First-principles data

gas-phase dissociative ionization e⁻ + Ti(CH2tBu)Cl3 → Ti(CH2tBu)Cl2 + Cl⁺ + 2 e⁻ by PBE0-D3(BJ)//ωB97X-D3(BJ) (remark: not checked against measurements) => Eth (thermochemical, 0 K) 17.15 eV
amorphous Ga₂O₃ (a-Ga₂O₃), O atom (bonded to 3 Ga; 3.07 Å from the defect) at an O vacancy holding one H (charge +1; as H on metal; the missing O was bonded to 3 Ga; nearest metals Ga at 1.9 Å, Ga at 1.9 Å, Ga at 2.2 Å, Ga at 3.2 Å and Ga at 3.4 Å) by HSE06 on r2SCAN geometries (remark: such values missed their lab check; a learned potential made the glass) => ¹⁷O quadrupolar coupling constant C_Q 5.01 MHz
amorphous In-Ga-Zn-O (In:Ga:Zn = 1:1:2), O atom (bonded to 1 In, 1 Ga and 1 Zn; 3.35 Å from the defect) at interstitial H (charge -1; as a hydroxyl; nearest metals Zn at 2.4 Å, Zn at 2.5 Å, Zn at 2.6 Å, Zn at 2.7 Å and In at 2.8 Å) by r²SCAN (remark: not checked against measurements; a learned potential made the glass; it may ionize in a larger cell; metals trap two of the electrons, and in HSE06 such forms are almost never as stable as charge +1; without the cell's charged background, about 0.2 eV higher per unit of positive charge; with the core hole its sign may differ) => initial-state O 1s binding energy relative to the average for oxygen in the defect-free film -0.33 eV, initial-state chemical shift of the O 1s XPS binding energy from the same atom's defect-free value -0.16 eV
hexagonal La₂O₃, Fe_La center, charge +2, spin 7/2, about Cs symmetry, nucleus: La with 7 O at 2.33 to 2.71 Å, 5.87 Å from the atom with the most spin, mean of 2 alike by r2SCAN on HSE06 geometries => N↑ − N↓ in the atom's Voronoi cell 0.011 electrons
conversion of the ring species cyclo[C(CH₂CH₃)CH₂CH₂CH₂CH₂]* to cyclo[C(CH₂CH₃)CH₂CH₂CH₂CH]* with release of H* onto Ir(100) by harmonic transition-state theory on optB88-vdW//rev-vdW-DF2 (remark: the same calculation in rev-vdW-DF2 missed its lab check on barriers) => 200 °C forward rate constant, log10(k/s⁻¹) 10.7, 300 °C forward rate constant, log10(k/s⁻¹) 11.1, 400 °C forward rate constant, log10(k/s⁻¹) 11.4, log10 kb (s⁻¹ per site, unit coverages) at 300 °C 4.4
Ni at the Σ27 (115)[1-10] symmetric tilt grain boundary in fcc Cu, substituting for Cu 2.6 Å from the boundary plane, one solute atom per 1.00 nm² by r²SCAN (remark: this method missed its lab check) => E_seg relative to a substitutional site in bulk Cu (negative if bound) 0.03 eV
hexagonal GaN in P6₃mc, hexagonal, brittle cleavage on a (101̄0) plane containing an interstitial oxygen layer, wurtzite, 1.51 O atoms/nm² (1 per 4 primitive surface cells), charge-neutral supercell, cleaved across an interlayer spacing of 1.84 Å, both faces terminated by Ga and N, O at the relaxed surface after cleavage by r²SCAN (remark: may be a surface state) => energy to raise an electron from the highest filled state to the vacuum level at the face with O 6.13 eV
(0001) face of β-Si₃N₄ (6.0 OH + 6.0 NH per nm²) after adsorption of 0.7 HF per nm², removal of one surface atom as NH3(g), lateral cell area of 1.50 nm² by rev-vdW-DF2//r2SCAN+rVV10 (remark: not checked against measurements; an upper bound; the starting surface has a lower form) => lowest-energy removal cost among the sites examined, any ligands taken off the surface 4.47 eV
amorphous In-Zn oxide (In:Zn = 1:5), O atom (bonded to 2 In and 2 Zn; 2.63 Å from the defect) at an O vacancy (charge +2; the missing O was bonded to 2 In and 2 Zn; nearest metals In at 2.2 Å, Zn at 2.2 Å, In at 2.4 Å, Zn at 2.5 Å and Zn at 3.2 Å) by LAK on r2SCAN geometries (remark: such values missed their lab check; a learned potential made the glass; the structure isn't a minimum in HSE06) => ¹⁷O quadrupolar coupling constant C_Q 2.62 MHz
trigonal Pd₂Al₃ in P3̄m1, trigonal, unsupported (101̄0) film with a thickness of 3 nm, made, 25-atomic-layer slab, Al termination on both surfaces, 300 K, current ∥ [12̄10] by r²SCAN (remark: not checked against measurements) => ballistic electrical conductance per unit width with a rigid -0.2 eV shift of the Fermi level 19.3 G₀/nm, ballistic electrical conductance per unit width with a rigid -0.1 eV shift of the Fermi level 19.0 G₀/nm, ballistic electrical conductance per unit width with a rigid +0.1 eV shift of the Fermi level 18.1 G₀/nm, ballistic electrical conductance per unit width with a rigid +0.2 eV shift of the Fermi level 19.3 G₀/nm
corundum (Al₂O₃), nearest-neighbor F_O–N_O pair, charge -1, spin 1/2, about C1 symmetry, nucleus: O with 4 Al at 1.82 to 2.01 Å, 3.46 Å from the atom with the most spin by r2SCAN on HSE06 geometries (remark: this charge is never the stable one) => oxygen-17 quadrupole coupling constant (QCC) 1.86 MHz, N↑ − N↓ in the atom's Voronoi cell 0.020 electrons
O adsorbed at 3.1 per nm² on Ge(100)-(2×1) with one Cl terminating each dimer atom, lateral cell area of 1.28 nm² by r2SCAN+rVV10 (remark: a rebuilt layer, which a real surface needn't reach) => mean Bader charge before modification of surface Ge bonded to 1 O of the added atoms 0.43 e, avg. Bader partial charge, surface Ge carrying 1 added O, after modification 1.07 e, mean interatomic distance, prior to modification, along the Ge–Ge back bonds that stay intact, for surface Ge binding 1 added O 2.450 Å, avg. Ge-Ge back bond length, modified surface, intact bonds, surface Ge with 1 added O 2.432 Å